Simulation summary

With r²SCAN, we obtain for Sc4Ni3Ga in No. 166 a magnetization M of 0.0 Bohr magnetons per atom.

Calculations on SrBiMnFeO6 in No. 146 with r2SCAN+U+rVV10 yield a formation energy per atom of -2.1 eV atom⁻¹.

Calculations on Cu2HgSnSeS3 in Cm with HSE06+D3 yield a formation energy per atom of -0.4 eV atom⁻¹.

With RPBE, we obtain for the U2C2Se(101) surface in No. 15 (slab: large) a ΔE_H (RPBE) of 0.23 eV, a CH3 adsorption energy using the revised PBE functional of Hammer, Hansen and Nørskov of 0.60 eV and a ΔE_H* − ΔE_CH3* from RPBE of -0.37 eV.

With GGA-PBEsol, we obtain for YSc2Mg2 in No. 139 a G of 20 GPa and a tensile modulus of 52 GPa.

Calculations on Tl2Mn3F8 in Cmmm with r2SCAN+U yield a mean atomic volume of 15 Å^3/atom.

Calculations on the Ti3N2(11-23) surface in No. 167 with the study of adsorption in HSE06+D4 (starting from r2SCAN's structures) yield an E_ads(H) from HSE06+D4 of -1.35 eV.

Calculations on a neutral In vacancy in In4SbSe3 in I4/mmm with r2SCAN+rVV10 yield a net moment change per monovacancy (ΔM_vac) of 0.00 μ_B.

With the study of adsorption in HSE06+D4 (starting from r2SCAN's structures), we obtain for the AcGe2(105) surface in No. 141 an E_ads(H) from HSE06+D4 of -0.12 eV, an E_ads(S) from HSE06+D4 of -1.85 eV and a difference in adsorption energies ΔE_ads(H) − ΔE_ads(S) from D4-corrected HSE06 of 1.72 eV.

Calculations on Fe4Ni3 in No. 2 with r2SCAN+rVV10 yield a bulk modulus B of 195 GPa.

With r²SCAN, we obtain for Mn2Rh in No. 139 a magnetization M of 0.0 Bohr magnetons per atom.

With r²SCAN, we obtain for FeBi2 in No. 140 a mean formation energy of a set of vacancies of 0.33 eV.

With r²SCAN, we obtain for Ba5(BO3)3(CN) in No. 20 a magnetization M of 0.0 Bohr magnetons per atom.

With r2SCAN, against HSE06's band edges, we obtain for interstitial Br in MgZrO3 in R3c a donor CTL below the CB minimum of 3.72 eV, an acceptor ionization energy of 2.74 eV and a depth of the defect's deepest level from the nearer band edge of 2.74 eV.

Calculations on Pb31FeSe32 in No. 221 with r2SCAN+rVV10 yield a mean atomic volume of 29 Å^3/atom.

Calculations on ThB12 in No. 225 with GGA-PBEsol yield a calculated band gap of 0.0 eV.